Simulation summary

When an In atom (bonded to 5 O; 2.73 Å from the defect) at interstitial H (charge -1; as H on metal; nearest metals Zn at 1.6 Å, Zn at 1.8 Å, In at 2.7 Å, In at 2.7 Å and Zn at 3.2 Å) in amorphous InGaZnO4 is calculated with HSE06 on r2SCAN geometries (remark: such values missed their lab check, which had only other elements; a learned potential made the glass; usually not the lowest form at this charge; includes a lasting rearrangement of the glass), the quadrupole coupling constant C_Q of ¹¹⁵In is 275 MHz.